Simulation summary

dissociative (e,2e) reaction of gas-phase IrCl(OH) leading to neutral Ir(OH) and the Cl⁺ ion
functional: ωB97M-V//ωB97X-D3(BJ)
remark: not checked against measurements
0 K thermochemical threshold energy: 17.01 eV

Sn(NMe2)4 adsorbed on α-quartz SiO2(0001) with 9.7 geminal silanols per nm², coverage 0.70 per nm², reacted: SnC8H26N4 (with H2 from the surface, on O)
functional: RPBE-D3//r2SCAN+rVV10
remark: the same calculation in r2SCAN+rVV10 missed its lab check; other products may be lower
reactive adsorption energy from the gas (negative if exothermic): -1.63 eV

reduced-density amorphous InGaZnO4 (ρ = 5.24 g cm⁻³), Ga atom (with a share of the trapped electrons; neighbours O at 1.86, 1.89 and 1.95 Å; nearest metal Ga at 2.58 Å; 1.44 Å from the defect) at an O vacancy holding one H (charge -1; as H on metal; the missing O was bonded to 2 Ga and 1 Zn; nearest metals Ga at 1.4 Å, Ga at 1.4 Å, Zn at 1.9 Å, Ga at 3.8 Å and In at 3.8 Å)
functional: LAK ΔSCF on r2SCAN geometries
remark: not checked against measurements; a learned potential made the glass; metals trap two of the electrons, and in HSE06 such forms are almost never as stable as charge +1; without the cell's charged background, about 0.2 eV higher per unit of positive charge
Ga 2p BE shift vs. mean Ga BE of the defect-free film: -0.41 eV

Mo2C (molybdenum carbide) (space group #60), Ru_{C} center, rich limits set by the pure elements or spontaneous vacancies, ignoring other compounds
functional: RPBE on r2SCAN geometries
remark: not checked against measurements
solution energy of Ru under Mo-rich conditions, relative to bulk Ru: 4.46 eV
solution energy of Ru under C-rich conditions, relative to bulk Ru: 5.01 eV

neutral Co atom interacting with a neutral Kr atom in vacuum, lowest electronic state found, classical scattering by the repulsive part of the potential, Kr striking Co at rest, by laboratory energy
functional: scalar-relativistic r2SCAN
remark: not checked against measurements
−(1/N)(dE/dx)_n at E = 242 eV: 441 eV Å²
−(1/N)(dE/dx)_n at E = 727 eV: 830 eV Å²
−(1/N)(dE/dx)_n at E = 2422 eV: 1530 eV Å²
−(1/N)(dE/dx)_n at E = 7266 eV: 2340 eV Å²

isolated slab with 4 metal-atom layers built from bulk P42/nmc ZrO2 in the (001) orientation, indexed on a 3.6 × 3.6 × 5.2 Å cell, with 2 H2O taken up on each face per 26 Å² cell
functional: r2SCAN+rVV10
remark: this method missed its lab check; the film left that phase as it relaxed, and what it became depends on the search
mean H2O uptake energy per molecule, relative to the adsorbate-free film (negative if downhill): -1.464 eV

reaction Al(iPr-amd)Cl2* → Al(iPr-amd)Cl* + Cl* on Al/Co-terminated CoAl(110), iPr-amd: N,N'-diisopropylacetamidinate
functional: rev-vdW-DF2
remark: this method missed its lab check; the program warned about an electronic state
forward activation barrier from the adsorbed reactant: 0.15 eV

R-type MoSe2 homobilayer with AbA AbA stacking, under a vertical pressure of 2 GPa, sites lettered from the bottom, anions in capitals
functional: LDA
remark: not checked against measurements
total energy (enthalpy under pressure) referenced to AbA BcB stacking: 154.45 meV per unit cell
interlayer distance between facing atomic planes: 3.520 Å